First-principles data

| formula | symmetry | functional | shear modulus [GPa] | elastic modulus (E) [GPa] | ν | crystal density [g/cm^3] | hydrostatic bulk modulus [GPa] | A_U |
|---|---|---|---|---|---|---|---|---|
| La₃RhC₄ | C2/m | r²SCAN | 30.6 | 83.1 | 0.36 | 6.60 | 95.4 | 7.3 |
| CaBiTaO₆ | P3̄1c | r²SCAN | 45.2 | 118 | 0.30 | 6.89 | 86.1 | 0.80 |
| InGaAl2S6 | C2/c | r²SCAN | 15.2 | 38.3 | 0.26 | 3.08 | 22.9 | 2.8 |
| Nb₃C₂As | P6₃/mmc | r²SCAN | 114 | 292 | 0.28 | 7.86 | 217 | 1.1 |
| RhIrZn₂ | Cm | r²SCAN | 77.6 | 206 | 0.33 | 12.9 | 200 | 0.25 |
| Ca₄ZnSn₂ | R3̄m | r²SCAN | 26.4 | 63.3 | 0.20 | 3.59 | 35.2 | 0.00 |
| CuScAs₂O₇ | C2 | r²SCAN | 38.0 | 103 | 0.35 | 4.43 | 112 | 0.95 |
| AgSeS | P2/m | r²SCAN | 11.1 | 31.4 | 0.41 | 5.24 | 55.6 | 1.2 |
| ScMg4Ag | P4/mmm | r²SCAN | 27.4 | 69.4 | 0.27 | 3.26 | 49.2 | 3.2 |
| BaCoGa₃ | Pm3̄m | r²SCAN | 48.3 | 118 | 0.22 | 6.56 | 70.2 | 0.75 |
| Ca₂AlTiO₅ | Cc | r2SCAN+U | 60.9 | 158 | 0.30 | 3.50 | 131 | 0.31 |
| Ba₂RuOF₆ | Cc | r²SCAN | 33.0 | 84.8 | 0.28 | 5.41 | 61.5 | 1.2 |